According to AM05, TcNi (P4/mmm) (remark: doubtful: the cell and its end members may not have kept one structure) has an energy of mixing from Tc and Ni in the Fm-3m structure of -2.529 meV/atom.